Simulation summary

Within r2SCAN ΔSCF on r2SCAN+rVV10 geometries, a surface Ru atom (bonded to 9 Ru, and to 2 O of the adsorbate; 1.1 Å below the adsorbate-free surface's top heavy atom) beside reacted O2 (split into 2 × O (on Ru)) on O-precovered Ru(0001) (0.25 ML, hcp sites, 2×2) (adsorbed at a surface density of 0.99 × 10¹⁴ per cm²) (remark: other products may be lower) is found to have a Ru 3d5/2 core-level binding energy (CLBE, Fermi-level reference, aligned to one measured peak) of 280.12 eV, a ΔBE(Ru 3d5/2) vs. the substrate peak of 0.13 eV, an initial-state component of the Ru 3d5/2 binding energy shift with respect to the substrate line of 0.26 eV and a final-state (screening) contribution to the Ru 3d5/2 binding energy shift from the substrate line of -0.13 eV.